First-principles data

formula	theory	remark	result
76.5SiO2·16.7B2O3·6.8Li2O glass	DFT (r2SCAN)	a learned potential made the glass	static relative permittivity εr 4.28
amorphous In64Ga18Ge18 oxide	r2SCAN+rVV10	a learned potential made the glass	density ρ 6.255 g/cc; Young's modulus 108 GPa; mean number of nearest neighbours around a cation 5.33; mean bond length 2.068 Å; formation energy per atom -1.82 eV/atom
amorphous W76Ni24	DFT (r2SCAN)	a learned potential made the glass	density ρ 17.11 g/cc; CN_avg 12.5; mean bond length 2.787 Å; formation energy per atom 0.311 eV/atom
Sn7As7Se86 glass	r2SCAN with HSE06's shift	a learned potential made the glass	refractive index at 1550 nm 2.742
51.9ZrO2·42.3TiO2·5.8Y2O3 glass	r2SCAN with HSE06's shift	a learned potential made the glass	calculated optical band gap (Tauc) 4.47 eV; refractive index at 633 nm 2.242
52.9ZrO2·19.1Al2O3·16.9Nb2O5·11Y2O3 glass	r2SCAN+rVV10	a learned potential made the glass	density ρ 4.850 g/cc; Young's modulus 122 GPa; mean number of nearest neighbours around a cation 5.95; mean bond length 2.072 Å; formation energy per atom -3.39 eV/atom
33.3In2O3·58.7ZnO·8ZrO2 glass	r2SCAN with HSE06's shift	a learned potential made the glass	refractive index at 633 nm 2.131
79.6HfO2·7.5Nb2O5·12.9SiO2 glass	r2SCAN with HSE06's shift	a learned potential made the glass	calculated optical band gap (Tauc) 4.69 eV; refractive index at 633 nm 2.030